* monoclinic HfO2, Cu interstitial migration, path: the lowest for long-range travel, charge +2: HSE06 hybrid DFT (remark: a rival form or path lies close; not checked against measurements) volume of migration, defined as +∂Em/∂p 6.2 Å^3
* amorphous Si3N4 with surface densities of 4.3 NH2 and 4.3 NH per nm², reaction NH2* + MeSH → SMe* + NH3 (MeSH = methanethiol), 10 Pa gas pressure, 1.16 nm² cell: transition-state theory on HSE06-D3(BJ)//r2SCAN+rVV10 (remark: r2SCAN+rVV10 missed its lab check on sticking probabilities; its edge-sharing tetrahedra may be unusually reactive; one patch of a glass that a learned potential made; the slab has a lower form) base-10 logarithm of the per-site net rate in s⁻¹ at 150 °C, assuming no competing reactions -6.3, base-10 logarithm of the per-site net rate in s⁻¹ at 250 °C, assuming no competing reactions -5.1, base-10 logarithm of the per-site net rate in s⁻¹ at 350 °C, assuming no competing reactions -4.2, base-10 logarithm of the per-site net rate in s⁻¹ at 450 °C, assuming no competing reactions -3.6
* clean Ir(111), C atom (bonded to O and Co, and to 3 Ir of the surface) of intact adsorbed CoCp(CO)2, surface coverage 0.98 nm⁻²: r2SCAN ΔSCF on r2SCAN+rVV10 geometries (remark: its lab check passed, but had no case like this; partly dissociated, with a bond stretched by over 18%; at best metastable, as a reacted form is lower) EB(C 1s) (EF = 0, calibrated to one experimental line) 285.07 eV
* wurtzite GaN with Ca on 8.33% of the cation sites and Ge on 8.33% of the cation sites, stress-free, one quasi-random Ga40Ca4Ge4N48 cell, uniform polarization reversal through the layered hexagonal structure: r2SCAN meta-GGA (remark: the same calculation in r2SCAN+rVV10 missed its lab check; real films switch at far lower fields) ideal coercive field from the steepest point of the switching energy profile, forward 41.7 MV/cm, backward intrinsic coercive field (maximum-slope estimate from the switching path) 41.6 MV/cm